{"compound": "PbSiC₂", "space_group": "P3m1", "method": "MACE-MPA-0 (machine-learned potential)", "C44 [GPa]": 34.87}
{"compound": "InGa₄As₅", "space_group": "I-4m2", "method": "SevenNet-l3i5 (machine-learned potential)", "C44 [GPa]": 33.78, "polycrystalline Poisson's ratio ν (Hill average)": 0.289, "empirically estimated Vickers hardness [GPa]": 4.231, "longitudinal acoustic velocity (polycrystalline average) [km/s]": 4.296, "polycrystalline shear wave velocity [km/s]": 2.340, "Debye temperature (elastic) [K]": 266.0}